Computed values

We ran SevenNet-l3i5 (machine-learned potential) on cubic MnCrNb$_{2}$ (space group Fm-3m, No. 225) (remark: without LO-TO splitting) and found that its highest zone-center phonon frequency is 222 cm-1.

We ran DFT-PBEsol on tetragonal AlB$_{4}$N$_{5}$ (space group I-4, No. 82) (remark: without LO-TO splitting) and found that its highest zone-center phonon frequency is 1034 cm-1.

When trigonal SrLi$_{2}$O$_{2}$ (space group P-3m1, No. 164) is calculated with MACE-MPA-0 (machine-learned potential) (remark: without LO-TO splitting), the highest zone-center phonon frequency is 485 cm-1.

We ran MACE-MPA-0 (machine-learned potential) on tetragonal PtBaTl$_{2}$O$_{4}$ (space group I-4m2, No. 119) (remark: without LO-TO splitting) and found that its highest zone-center phonon frequency is 503 cm-1.